Simulation summary

Crystal & Theory & Remark & Thermochemical threshold at 0 K [eV] \\
\hline
the gas-phase dissociative electron attachment e⁻ + Ta(tBu)Cl4 → TaCl4 + tBu⁻ & B2GP-PLYP-D3(BJ)//ωB97X-D3(BJ) & not checked against measurements & 2.23 \\